Simulation summary

Crystal, Symmetry, System, Functional, Computed minimum direct band gap [eV]
(100)-oriented InGa3Al2N6 surface, "C2, No. 5", thickness t = 9.6 Å, HSE, 2.869